When CuAu-ordered GaAs0.5P0.5 [P-4m2] is calculated with DFT-PBE, the isotropic aggregate V_S is 3.156 km s⁻¹ and the Debye temperature (elastic) is 370.0 K.
When ordered PdTe1.25Se0.75 [P3m1] is calculated with PET-OMAD-S (machine-learned potential), the isotropic aggregate V_S is 1.706 km s⁻¹ and the Debye temperature (elastic) is 203.9 K.
We ran MACE-MPA-0 (machine-learned potential) on Ge3 S1 Se2 Sn3 Te3 [Cm] and found that its isotropic aggregate V_S is 1.566 km s⁻¹ and its Debye temperature (elastic) is 171.0 K.
When Nb1 O8 Sc2 Ta1 [C222] is calculated with MACE-MPA-0 (machine-learned potential), the isotropic aggregate V_S is 3.122 km s⁻¹ and the Debye temperature (elastic) is 438.5 K.
When B4 Ga2 In1 N8 Sc1 [C2] is calculated with PET-OMat-S (machine-learned potential), the isotropic aggregate V_S is 4.737 km s⁻¹ and the Debye temperature (elastic) is 755.5 K.
We ran MACE-MPA-0 (machine-learned potential) on Ge2 O12 Si1 Sn3 [P2] and found that its isotropic aggregate V_S is 1.992 km s⁻¹ and its Debye temperature (elastic) is 258.0 K.
We ran WC on Mg3 Se4 Sn1 [Pm-3m] and found that its isotropic aggregate V_S is 2.830 km s⁻¹ and its Debye temperature (elastic) is 330.3 K.
We ran PET-OMat-S+D3(BJ) (machine-learned potential) on F12 K4 Mg3 Ni1 [Im-3m] and found that its isotropic aggregate V_S is 3.700 km s⁻¹ and its Debye temperature (elastic) is 519.7 K.
When C2 Hf1 N4 Zr5 [Pm] is calculated with PET-OMat-S (machine-learned potential), the isotropic aggregate V_S is 4.281 km s⁻¹ and the Debye temperature (elastic) is 611.0 K.
When Al2 As1 Ga2 P3 [Fmm2] is calculated with SevenNet-l3i5 (machine-learned potential), the isotropic aggregate V_S is 3.281 km s⁻¹ and the Debye temperature (elastic) is 392.2 K.
When Na3 S2 Sb1 Se2 [Fmm2] is calculated with DFT-PBE, the isotropic aggregate V_S is 1.557 km s⁻¹ and the Debye temperature (elastic) is 175.0 K.
When Ag1 Au2 In2 Pd5 [Pm] is calculated with SevenNet-l3i5 (machine-learned potential), the isotropic aggregate V_S is 1.592 km s⁻¹ and the Debye temperature (elastic) is 205.7 K.
When Al1 In1 N6 Sc3 Y1 [Cm] is calculated with PET-OMat-S (machine-learned potential), the isotropic aggregate V_S is 4.490 km s⁻¹ and the Debye temperature (elastic) is 648.3 K.
When Ge6 Pb5 Si8 Sn1 [Pm] is calculated with PET-MAD-S 1.6 (machine-learned potential), the isotropic aggregate V_S is 2.279 km s⁻¹ and the Debye temperature (elastic) is 252.9 K.
When Ge1 Nb1 O8 Sc1 Si1 [I-4m2] is calculated with DFT (LDA), the isotropic aggregate V_S is 4.468 km s⁻¹ and the Debye temperature (elastic) is 678.2 K.
We ran PET-OMAD-S (machine-learned potential) on C5 Nb1 Ta2 W3 [P1] and found that its isotropic aggregate V_S is 3.428 km s⁻¹ and its Debye temperature (elastic) is 508.0 K.